DFT results

Within r2SCAN, Ge5SiW3 [C2] (applied [001]–[010] shear of +1.8%) is found to have an energy relative to the unstrained cell of 1.628 meV/atom and a shear stress of 1.962 GPa.
Within LDA, GaInAsSb [P3m1] (+0.75% biaxial strain in the (11-20) plane) is found to have an energy relative to the unstrained cell of 1.169 meV/atom and a mean in-plane stress, positive in tension of 0.859 GPa.